We ran DFT-PBEsol on In_Sn in SnTe3 (P4/mmm, tetragonal) (1 in 8) and found that its average DOS within approximately ±0.4 eV of the Fermi level is 0.501 states/eV per atom. We ran DFT (r2SCAN) on a slab cut parallel to the (100) plane of Ni2AuGa (about 9 Å thick (on the ordered crystal's own axes), with Co for the outermost Ni) (remark: doubtful) and found that its workfunction is 4.2 eV. We ran v2-sregTM on TiCoGeSi (100) (Pmn21, orthorhombic) (3.8 Å film) and found that its average DOS within approximately ±0.2 eV of the Fermi level is 1.107 states/eV per atom. When Be_Ge in germanium (Ge) (P-3m1, trigonal) (1 in 36) is calculated with DFT (r2SCAN) (remark: doubtful: the cell may not be fully relaxed), the per-atom volume change ΔV/V0 is -1.079 %. When Ti3Ta2Ru4Co (P4mm, tetragonal) is calculated with DFT (LDA), the average DOS within approximately ±0.2 eV of the Fermi level is 0.919 states/eV per atom. We ran DFT (r2SCAN) on the (100) surface of GaAlN2 (Pca21) (10.9 Å film) and found that its calculated VBM–CBM gap is 2.6 eV. We ran PET-OMat-S (machine-learned potential) on Au3Ag (Cmmm, orthorhombic) and found that its cell volume per atom is 18 Å^3/atom. When scandium(III) telluride (Sc2Te3) (R-3, rhombohedral) is calculated with hybrid DFT (HSE06), the calculated VBM–CBM gap is 1.0 eV. We ran DFT-PBEsol on Co_Mo^{0} in MoCo5 (R-3c, rhombohedral) (36-atom cell, Mo-rich) and found that its defect formation enthalpy ΔHf is 0.0 eV. When ordered Ba0.5Ca0.5MgPH (Imma, orthorhombic) is calculated with DFT (r2SCAN), the conduction-band effective mass is 0.49 m_e. We ran AM05 on Rh7Al3 (110) (C2/m, monoclinic) (7.8 Å film) and found that its workfunction is 4.5 eV. When Hg_Al in Pt7Al (Fm-3m, cubic) (1 in 4) is calculated with DFT (r2SCAN), the unit cell dimension a is 7.869 Å, the mean dopant-site bond length (CN = 12) is 2.859 Å and the per-atom volume change ΔV/V0 is 1.189 %. When Vac_Sb^{0} (5-fold site) in Sr2IrRh4Sb3 (P-4m2, tetragonal) (30-atom cell, from the pure elements) is calculated with hybrid DFT (HSE06) (remark: doubtful: it includes the strain energy of another functional's geometry), the defect formation enthalpy ΔHf is 3.6 eV. We ran r2SCAN+rVV10 on LaNiCu2 (11-20) (R3m, rhombohedral) (6.2 Å film) and found that its surface energy σ is 1.5 J/m^2. When La_Ca (next to 4 Ca and 12 Pd) in ordered Ba0.25Ca0.75Pd2 (P3m1, trigonal) (1 in 9) is calculated with DFT (r2SCAN), the average DOS within approximately ±0.4 eV of the Fermi level is 0.353 states/eV per atom. We ran DFT-PBEsol on Ga_Al in Nb6PtAl (Pm-3, cubic) (1 in 4) and found that its average DOS within approximately ±0.4 eV of the Fermi level is 1.157 states/eV per atom.